Computed values

HSE06 on r²SCAN+rVV10 geometries gives Hf dopant on the Zr site at the 180° (100) domain wall in orthorhombic Pca2_1 Hf₀.₅Zr₀.₅O₂ (with the tetragonal pattern reversed and the polar layers in register, cations ordered in planes that alternate along c, charge 0, defect at (0.5, 0, 0.5) of the non-polar parent's cell, one defect per 51 Å² of wall) (remark: not checked against measurements) a domain-wall binding energy of the defect (positive = bound) of 0.003 eV and an energy difference between the two domains (absolute value) of 0.003 eV.

scalar-relativistic MP2 predicts that the Re + Bi system (two neutral atoms in free space) (lowest electronic state found, relative to the separate atoms) (remark: not checked against measurements; less sure, as one determinant describes the pair poorly) has a pair potential V(r) at r = 0.45 Å of 8145.6 eV.

ωB97M-V/C-PCM//B3LYP-D4 gives the reaction of the HF₂⁻ anion with VO(OH)₂–OVO(OH)₂ (model compound for V₂O₅) that cleaves the V–O linkage in water (3 further explicit waters, etchant at 1 mol/L, an alternative to the lowest path found, a path on which the metal first binds the new group) (remark: this method missed its lab check; the metal has fewer neighbors than in many solids, so may react far more easily than its film; the metal may hold too few waters; ωB97M-V's barriers on metals are below measured ones; forms with a further bridge, which can be much lower, were left out) a Gibbs free energy barrier at 25 °C (largest rise from the reactants or any preceding minimum) of 52.1 kJ/mol.

HSE06 predicts that an Oᵢ center in monoclinic Ga₂O₃ (in its lowest form at each charge) (remark: not checked against measurements) has a (0/-2) charge transition level above the VBM at -1.5% hydrostatic volume change of 3.309 eV, a (0/-2) charge transition level above the VBM at +1.5% hydrostatic volume change of 3.291 eV, an ε(0/-2) − E_VBM under [100] uniaxial stress at -1% strain of 3.253 eV and an ε(0/-2) − E_VBM under [100] uniaxial stress at +1% strain of 3.348 eV.

PBEsol gives La/Nb co-doped tetragonal ZrO₂ (P42/nmc) with 12.5% La and 12.5% Nb on the cation sites (stress-free, one quasi-random Zr24La4Nb4O64 cell) (remark: the same calculation in r2SCAN+rVV10 missed its lab check; the polar phase is strongly distorted) a relative energy with respect to the ferroelectric Pca2_1 phase of -41.7 meV per formula unit.

PBEsol predicts that Al₂Pd in Fm3̄m, #225 has a cell parameter a of 5.887 Å.

r²SCAN on HSE06 geometries gives a La_{Zr} center in ordered Hf₀.₅Zr₀.₅O₂ in Pc, #7 (polar orthorhombic phase, Hf and Zr in alternate (001) planes, charge 0, spin 1/2, about C1 symmetry, nucleus: O with 2 Zr at 2.03 to 2.18 Å and 1 Hf at 2.13 Å, 4.56 Å from the atom with the most spin) (remark: a lower, rearranged state exists) a ¹⁷O quadrupole coupling constant of 1.20 MHz and a N↑ − N↓ in the atom's Voronoi cell of 0.023 electrons.

r²SCAN+rVV10 gives 5.7 HF/nm² adsorbed on hydroxylated monoclinic HfO₂(001) with an initial bridging-OH coverage of 7.6 nm⁻² (1.05 nm² cell) (remark: a rebuilt layer, which a real surface needn't reach) a q_F from Bader charge analysis, averaged over added F with 1 Hf in the first coordination shell of -0.78 e and a mean F-Hf bond distance for added F coordinated to 1 Hf of 2.045 Å.

r²SCAN+rVV10 gives MeOH adsorbed on bare NiSi(010), in the setting Pnma, whose b is the shortest axis (coverage 0.89 per nm², intact) (remark: the thin slab distorts; the surface is metastable, as it has a lower form) a surface preparation energy (distortion to the adsorption geometry) of 0.05 eV, an energy cost of distorting the adsorbate from its free geometry to its adsorbed geometry of 0.11 eV, an interaction energy of the deformed adsorbate and surface of -1.27 eV, a dispersion component of the adsorption energy from the nonlocal correlation functional of -0.22 eV, a zero-point energy change upon adsorption (ΔZPE) of 0.03 eV and a highest harmonic ν̃ of the adsorbate of 3163 1/cm.

harmonic transition-state theory on rev-vdW-DF2 predicts that loss of one H atom from adsorbed CHCC to the surface, forming CCC* and H*, on Si-terminated NbSi₂(101̄2) (remark: this method missed its lab check on barriers; the surface itself rearranges) has a log₁₀ of the forward rate constant kf (s⁻¹) at 200 °C of 2.2, a log₁₀ of the forward rate constant kf (s⁻¹) at 300 °C of 4.0, a log₁₀ of the forward rate constant kf (s⁻¹) at 400 °C of 5.3 and a 300 °C reverse rate constant per site at unit coverages, log10(k/s⁻¹) of 5.2.

PBE0-D3(BJ)//ωB97X-D3(BJ) gives the dissociative (e,2e) reaction of gas-phase TaF₄(OH) leading to neutral TaF₃(OH) and the F⁺ ion (remark: not checked against measurements) a minimum energy thermochemically required for the reaction at 0 K of 23.33 eV.

rev-vdW-DF2//r²SCAN+rVV10 gives the etch reaction 1/2 In2O3(s) + 3 Hdmae(g) → In(dmae)3(g) + 1.5 H2O(g) (dmae = 2-dimethylaminoethoxide) of bulk In2O3 in Ia-3 (remark: only r2SCAN+rVV10 has a lab check's verdict) a ΔE_rxn per atom removed (overall reaction) of 0.69 eV.

optB88-vdW//rev-vdW-DF2 gives the surface step N₂H₄* + O* → NH₂NH* + OH* on an Ru(0001) slab carrying 11.8 preadsorbed O atoms per nm² (1.02 nm² cell) (remark: not checked against measurements) a reaction energy for separately adsorbed reactants and products of -0.26 eV.

PBEsol + Boltzmann transport with a constant relaxation time gives TaGe₂ in P6₂22, #180 (r2SCAN structure) (remark: the same calculation in r2SCAN missed its lab check on Hall coefficients for a constant mean free path) an ordinary low-field Hall coefficient RH for B ∥ a at 295 K (negative for electrons) of 1.57 ×10⁻¹⁰ m³/C, a low-field ordinary Hall coefficient RH at 295 K for B ∥ c of 0.114 ×10⁻¹⁰ m³/C and a 295 K ordinary Hall coeff. (low field, avg. over directions, − for electrons, + for holes) of 1.08 ×10⁻¹⁰ m³/C.

HSE06-D3(BJ)//r²SCAN+rVV10 with a CCSD(T) cluster correction predicts that the etch step (*N)2(*NH)SiBr + H2O(g) → (*N)2SiBr(OH)···*NH2 (H2O adding across the Si-N back bond (to *NH)) on β-Si₃N₄(0001) slab capped with 6.0 NH₂/nm² and 6.0 NH/nm² (1.50 nm² cell) (remark: r2SCAN+rVV10 missed its lab check on barriers; a lower path may exist) has an energy barrier from the adsorbed reactants to the transition state of 2.28 eV and a TS energy relative to isolated reactants of 1.82 eV.

r2SCAN gives Li on Si's site in Si2ON2 in Cmc21 a net atomic charge of Li from Bader analysis, defect charge state +3 of 0.91 e, a net atomic charge of Li from Bader analysis, defect charge state +1 of 0.91 e, a net atomic charge of Li from Bader analysis, defect charge state 0 of 0.87 e, a net atomic charge of Li from Bader analysis, defect charge state -1 of 0.87 e and a net atomic charge of Li from Bader analysis, defect charge state -3 of 0.87 e.

rev-vdW-DF2 predicts that (CH₃)₃CNH₂* → CH₃C(CH₂)(CH₃)NH₂* + H* on Mo(110) already carrying 3.6 × 10¹⁴ PF₃/cm² (1.12 nm² cell) (remark: this method missed its lab check on clean surfaces' barriers; any barrier to entering the layer is left out) has an energy of the activated complex relative to the reactant in the gas phase of -1.12 eV.

PBEsol on HSE06 geometries predicts that a Si dangling bond (backed by three Si, a model of the Pb1 centre) (charge +1; 1.4 Å into the Si from the interface; nearest its centre are Si at 0.0 Å, Si at 2.3 Å and Si at 2.3 Å) in a stack of SiO2 on Si(001) under 1.5% biaxial tension (remark: atoms' shifts narrowly missed their lab check; one small model of the interface) has a Si 2p ΔBE due to the defect (initial state, single atom, r = 0.0 Å from the defect centre) of 1.44 eV, a defect-induced Si 2p core-level binding energy shift (initial-state approximation, single atom at 2.3 Å from the defect centre, lower-valued of 2 groups there) of 0.58 eV, a defect-induced initial-state Si 2p binding-energy shift for one atom 2.3 Å from the defect center (higher-valued of 2 site types at that distance) of 0.68 eV, a Si 2p ΔBE due to the defect (initial state, single atom, r = 2.4 Å from the defect centre) of 0.62 eV, a Si 2p ΔBE due to the defect (initial state, single atom, r = 3.1 Å from the defect centre) of 0.64 eV and a change in O 1s binding energy on introducing the defect (initial-state model, 3-atom average at 3.3 Å from the defect centre) of 0.48 eV.

r2SCAN predicts that a Ga atom (bonded to 4 O; 2.64 Å from the defect) at interstitial H (charge -1; as a hydroxyl; nearest metals In at 2.6 Å, In at 2.6 Å, Ga at 2.6 Å, In at 3.0 Å and In at 3.1 Å) in amorphous multicomponent oxide with In, Ga and Zn cations in a mole ratio of 2:1:1 (remark: not checked against measurements; a learned potential made the glass; it may ionize in a larger cell; metals trap two of the electrons, and in HSE06 such forms are almost never as stable as charge +1; includes a lasting rearrangement of the glass; without the cell's charged background, about 0.2 eV higher per unit of positive charge; with the core hole its sign may differ) has an initial-state Ga 1s core-level shift (CLS) from the mean Ga binding energy in the defect-free film of -0.05 eV and an initial-state gallium 1s core-electron binding energy minus that of the same atom without the defect of -0.01 eV.

DD-PBE0 predicts that oxygen interstitial defect in amorphous In-Ga-Zn oxide of metal composition In:Ga:Zn = 2:1:3 (at a site where it rests at charge 0 as a peroxide ion, with O bonded to In at 2.09 Å, In at 2.19 Å, and O bonded to In at 2.20 Å, Zn at 2.24 Å) (remark: a learned potential made the glass; not checked against measurements, and a related check on crystals missed; a single hole may be bound too weakly; one site in one model) has an effective U parameter (correlation energy) of -0.30 eV.

rev-vdW-DF2 with HSE06 band edges gives a Sr_{Al} center in sapphire (Al₂O₃) (with the pure elements as reservoirs) (remark: not converged with the cell's size; not checked against measurements) a formation energy with the Fermi level at midgap of 4.61 eV and a ground-state defect charge for EF − EV = Eg/2 of -1 e.

TASK on r²SCAN geometries predicts that F-doped SnO₂ (P42/mnm, 3.12% of O sites substituted, 1.7×10²¹ cm⁻³) (periodic array of neutral dopants, at the undoped r2SCAN lattice, no spin-orbit coupling) (remark: the same calculation in HSE06 missed its lab check) has a Fermi level position with respect to the valence band edge (EF − Ev) of 4.043 eV, a blue shift of the absorption edge of 1.627 eV, an electron conductivity effective mass of 0.461 m0 and a ħω_p of 2.27 eV.

r2SCAN predicts that Cᵢ–Nᵢ in c-Si (charge -1, Cs symmetry, local vibrational mode: the 5th highest of 6, mostly of atoms other than the defect's N and C) has a harmonic wavenumber shift Δν for ¹⁵N-for-¹⁴N substitution at the defect's nitrogen atom of -0.7 1/cm.

RPBE//rev-vdW-DF2 gives atomic Cl adsorbed on Si-terminated tetragonal MoSi2(112) precovered with 9.7 F per nm² (1.24 nm² cell) (remark: the same calculation in rev-vdW-DF2 missed its lab check on clean surfaces; the surface itself rearranges; the layer rearranges into a higher form than its reference, and a lower one may exist; may include a further rebuilding of the surface) an adsorption energy E_ads (negative = bound) of -2.39 eV and a change in E_ads with respect to the pristine surface (positive = less strongly bound) of 1.07 eV.

r2SCAN gives Si segregated at the Σ5 (310)[001] symmetric tilt grain boundary in fcc Cu (substituting for Cu 2.7 Å from the boundary plane, one solute atom per 0.81 nm²) (remark: this method missed its lab check) an energy change on moving the solute from a substitutional site in bulk Cu to the segregation site of -0.06 eV.

HSE06+rVV10 on r²SCAN+rVV10 geometries gives a single Cr atom on free-standing graphene with an O-doped divacancy (4 rim C atoms replaced by O) (remark: the same calculation in r2SCAN+rVV10 missed its lab check; may not be converged) an ETS − E_free atom for penetration through the sheet of -0.43 eV and an energy at the through-sheet saddle point with respect to an adatom on the defect-free sheet of -0.18 eV.

PBE0-D3(BJ)//ωB97X-D3(BJ) gives the gas-phase dissociative ionization e⁻ + AlMe(iBu) → Al(iBu) + CH3⁺ + 2 e⁻ (remark: not checked against measurements) a minimum energy thermochemically required for the reaction at 0 K of 12.04 eV.

r²SCAN+rVV10 gives rock salt GaN with Mg on 25% of the cation sites and Ti on 25% of the cation sites (stress-free, one quasi-random Ga24Mg12Ti12N48 cell) an average Bader charge of Ga of 1.73 e, an average Bader charge of Ti of 2.09 e, an average Bader charge of Mg of 1.72 e and an average Bader charge of N of -1.82 e.

r²SCAN on HSE06 geometries predicts that N on C's site next to a vacancy of Si in 3C-SiC in F-43m (3C polytype, charge 0, spin 3/2, about C3v symmetry, nucleus: C with 4 Si at 1.88 to 1.90 Å, 2.91 Å from the atom with the most spin, mean of 6 alike) (remark: a state with opposed spins is lower; not HSE06's ground state; in a test radical the isotropic part was over 25% off the all-electron value) has an A_iso(¹³C) of 6.93 MHz and a ¹³C anisotropic hyperfine parameter b (A∥ = a + 2b) of 1.61 MHz.

ωB97X-V gives the gas-phase transition state [WCl₅···Si(NH₂)₄]‡ leading to W(NHSi(NH₂)₃)Cl₄ + HCl (doublet path, step 2 of 2; second reactant: a molecular model of an amino group; surface modeled: silicon nitride) (remark: another of the model's groups binds in the highest saddle, which may lie too low) a length of the W–Cl bond that is cleaved in the reaction of 4.08 Å, a Mayer bond order (MBO) of the W–Cl bond cleaved during the reaction of 0.07, a length of the H–N bond that is cleaved in the reaction of 1.09 Å, a Mayer bond order (MBO) of the H–N bond cleaved during the reaction of 0.70, a separation of the tungsten and nitrogen atoms between which the reaction forms a bond of 2.16 Å and a Mayer bond order of the new W–N bond made by the reaction of 0.70.

ωB97M-V//ωB97X-D3(BJ) gives gaseous TaF5(NCMe) (name: (acetonitrile)pentafluorotantalum) (remark: not checked against measurements) an adiabatic ionisation potential (AIP) for forming the rearranged cation of 11.86 eV, an adiabatic electron affinity of 1.08 eV and a vertical photodetachment energy of the anion of 2.92 eV.

r²SCAN+rVV10 predicts that H₂S precursor or reactant on an unpassivated β-Mo₂N(001) surface (coverage 0.69 per nm², intact) (remark: the surface is metastable, as it has a lower form; at best metastable, as a reacted form is lower in r2SCAN+rVV10; a bond of the surface opens) has a net Bader charge of the adsorbate of -0.03 e and an adsorption-induced work function change of -0.33 eV.